Simulation summary

formula, case, method, remark, result
amorphous InGaZnO4 of low density (5.24 g/cm³), "O atom (bonded to 2 In and 2 Zn; 3.93 Å from the defect) at an O vacancy holding one H (charge +1; as H on metal; the missing O was bonded to 1 In, 2 Ga and 1 Zn; nearest metals Ga at 2.0 Å, Ga at 2.0 Å, Zn at 2.1 Å, In at 2.4 Å and Zn at 3.7 Å)", r²SCAN, such values missed their lab check; a learned potential made the glass; the structure isn't a minimum in HSE06, nuclear quadrupole coupling constant C_Q of ¹⁷O 2.37 MHz; electric field gradient asymmetry parameter 0.74
amorphous phase of In-Ga-Zn-O with 3:1:2 cation stoichiometry, "O atom (bonded to 2 In and 2 Zn; 3.67 Å from the defect) at an O vacancy (charge 0; the missing O was bonded to 2 In and 2 Zn; nearest metals Zn at 1.7 Å, In at 2.0 Å, Zn at 2.3 Å, In at 2.5 Å and In at 3.2 Å)", HSE06 on r2SCAN geometries, such values missed their lab check; a learned potential made the glass; it may ionize in a larger cell, nuclear quadrupole coupling constant C_Q of ¹⁷O 3.18 MHz
amorphous phase of In-Ga-Zn-O with 4:2:3 cation stoichiometry, "O atom (bonded to 2 In and 1 Zn; 2.76 Å from the defect) at an O vacancy holding two H (charge +2; as one H on metal and a hydroxyl; the missing O was bonded to 4 In; nearest metals In at 2.1 Å, In at 2.3 Å, In at 2.6 Å, In at 2.6 Å and In at 3.3 Å)", HSE06 on r2SCAN geometries, such values missed their lab check; a learned potential made the glass, nuclear quadrupole coupling constant C_Q of ¹⁷O 5.36 MHz
amorphous Ga2O3, "O atom (bonded to 3 Ga; 2.57 Å from the defect) at interstitial H (charge -1; as H on metal; nearest metals Ga at 1.5 Å, Ga at 2.7 Å, Ga at 2.9 Å, Ga at 3.1 Å and Ga at 3.4 Å)", HSE06 on r2SCAN geometries, such values missed their lab check; a learned potential made the glass; usually not the lowest form at this charge, nuclear quadrupole coupling constant C_Q of ¹⁷O 6.09 MHz
amorphous phase of In-Ga-Zn-O with 3:1:1 cation stoichiometry, "O atom (neighbours Ga at 1.87 Å (which has 4 O), In at 2.20 Å (5 O), In at 2.26 Å (3 O), In at 2.43 Å (6 O); 3.08 Å from the defect) at an O vacancy (charge 0; the missing O was bonded to 2 In and 1 Zn; nearest metals In at 1.3 Å, In at 2.2 Å, Zn at 2.8 Å, Ga at 3.2 Å and In at 3.5 Å)", HSE06 on r2SCAN geometries, such values missed their lab check; a learned potential made the glass; includes a lasting rearrangement of the glass, nuclear quadrupole coupling constant C_Q of ¹⁷O -2.33 MHz; electric field gradient asymmetry parameter 0.77
amorphous phase of In-Ga-Zn-O with 1:3:2 cation stoichiometry, "O atom (bonded to 1 In and 2 Ga at 1.80 to 2.21 Å), defect-free, quenched sample 2", r2SCAN with semicore states, such values missed their lab check; a learned potential made the glass, nuclear quadrupole coupling constant C_Q of ¹⁷O 5.54 MHz
amorphous phase of In-Ga-Zn-O with 1:1:4 cation stoichiometry, "O atom (bonded to 1 Ga and 3 Zn; 2.96 Å from the defect) at an O vacancy (charge 0; the missing O was bonded to 1 In, 1 Ga and 1 Zn; nearest metals In at 1.9 Å, Zn at 2.0 Å, Ga at 2.0 Å, Zn at 3.2 Å and Zn at 3.3 Å)", HSE06 on r2SCAN geometries, such values missed their lab check; a learned potential made the glass; it may ionize in a larger cell, nuclear quadrupole coupling constant C_Q of ¹⁷O 1.90 MHz
amorphous phase of In-Ga-Zn-O with 2:3:1 cation stoichiometry, "O atom (bonded to 2 In, 1 Ga and 1 Zn; 2.82 Å from the defect) at interstitial H (charge +1; as a hydroxyl; nearest metals Ga at 2.4 Å, In at 2.6 Å, In at 2.9 Å, Zn at 3.0 Å and Ga at 3.1 Å)", HSE06 on r2SCAN geometries, such values missed their lab check; a learned potential made the glass; includes a lasting rearrangement of the glass, nuclear quadrupole coupling constant C_Q of ¹⁷O 1.86 MHz